Neutral Sn_Si (site 3 of 13) in ordered Sn₀.₁₈₇₅Si₀.₈₁₂₅ (Cm) (48-atom cell, Sn-rich growth conditions) was studied in PBEsol, where its defect formation energy equals 0.18 eV. Within r²SCAN, neutral Cr_P (9-fold site) in Cr₆UP₄ (P-6m2) (relative to the pure elements, supercell of 33 atoms) is found to have a defect formation energy of 3.02 eV. Within vdW-DF-C09, neutral V_O (site 1 of 6) in ordered Al₂Ge₀.₅Si₀.₅O₅ (Amm2) (relative to the pure elements, supercell of 48 atoms) (remark: doubtful: it includes the strain energy of another functional's geometry) is found to have a defect formation energy of 6.15 eV. Within PBEsol, a neutral Sn vacancy in Zr5AlSn3 (P63/mcm) (36-atom cell, from the pure elements) is found to have a defect formation energy of 4.15 eV. Within PET-OMat-S (machine-learned potential), neutral v_V (next to 3 S and 3 Se) in VWS₃Se (P3m1) (relative to the pure elements, supercell of 36 atoms) (remark: doubtful: it includes the strain energy of another functional's geometry) is found to have a defect formation energy of 3.83 eV. Within r²SCAN, neutral V_Al in Al₃NiMg₂ (P6₃/mmc) (relative to the pure elements, supercell of 36 atoms) is found to have a defect formation energy of 1.07 eV. Within SOGGA11, neutral V_B in ZnRh₂B (P2₁/m) (relative to the pure elements, supercell of 32 atoms) (remark: doubtful: it includes the strain energy of another functional's geometry) is found to have a defect formation energy of 1.58 eV. Neutral V_O (site 6 of 6) in Sn₃GaCuO₈ (Cm) (relative to the pure elements, supercell of 26 atoms) was studied in HSE06 (remark: doubtful: it includes the strain energy of another functional's geometry), where its defect formation energy equals 3.82 eV.